Compound	System	Theory	Remark	Result
IrCl adsorbed on Ir(111)	-	optB88-vdW//rev-vdW-DF2	the same calculation in rev-vdW-DF2 missed its lab check	formation energy w.r.t. Ir(s) + HCl(g) + H2(g) -0.10 eV
adsorbed CH3C(O)CHC(CH2)O on Ru(10-11)	-	r2SCAN+rVV10//rev-vdW-DF2	the same calculation in rev-vdW-DF2 missed its lab check	E_f [CH4(g)/H2O(g)/H2(g) reference] 3.43 eV
substitutional chlorine impurity (Cl_O) in amorphous In-Ga-Zn-O of composition In:Ga:Zn = 3:2:1	site-averaged, EF at the CBM, relative to ½Cl2 and ½O2	HISS	a learned potential made the glass; not checked against measurements	formation energy at charge +1 2.10 eV
interstitial Cl in amorphous In-Ga oxide (In:Ga = 3:1)	at a site where it rests at charge -1 as a chloride ion, with Cl bonded to In at 2.54 Å, In at 2.60 Å, In at 2.90 Å, Fermi level at the conduction band minimum, against ½Cl2	HISS	a learned potential made the glass; not checked against measurements; one site in one model	formation energy at charge -1 -0.11 eV
substitutional nitrogen impurity (N_O) in amorphous In-Ga-Zn-O of composition In:Ga:Zn = 1:1:2	replacing O that had bonds to Zn (1.98 and 2.13 Å) and In (2.11 and 2.21 Å), n-type limit (EF at CBM), ½N2 and ½O2 reservoirs	r2SCAN	a learned potential made the glass; not checked against measurements, and a related check on crystals missed; a single hole may be bound too weakly; one site in one model	formation energy at charge 0 4.59 eV
adsorbed CHC on Cu(111)	-	r2SCAN+rVV10//rev-vdW-DF2	the same calculation in rev-vdW-DF2 missed its lab check	formation energy w.r.t. CH4(g) + H2(g) 3.89 eV
interstitial Cl in non-crystalline Ga-Zn oxide of metal ratio Ga:Zn = 2:1	vs. ½Cl2, Fermi level set to the CB edge, relaxed site structure for q = -1: twofold-coordinated chloride, r(Cl–Ga) = 2.29 Å and 2.60 Å	DD-PBE0	a learned potential made the glass; not checked against measurements; one site in one model	formation energy at charge -1 -1.66 eV
Si-precovered Rh(111) (15.9 Si per nm²) with adsorbed RhCl2	A = 1.01 nm²	RPBE//rev-vdW-DF2	the same calculation in rev-vdW-DF2 missed its lab check on clean surfaces; a bond is so stretched that an adsorbate may be little more than its pieces	formation energy w.r.t. Rh(s) + HCl(g) + H2(g) -1.41 eV; E_ads − E_ads(clean surface), positive if weaker -1.03 eV